Computed values

bilayer α-In2Se3 (tetrahedral sides facing away from each other) sliding from AbBcA BaCcB to AbBcA CbAaC stacking, at +2% biaxial strain, sites lettered from the bottom, anions in capitals / optB86b-vdW (remark: not checked against measurements; sensitive to the choice of valence shells; a change to the β form may be easier than sliding) / sliding barrier: 27.70 meV per unit cell / sliding barrier per area: 1.877 meV/Å²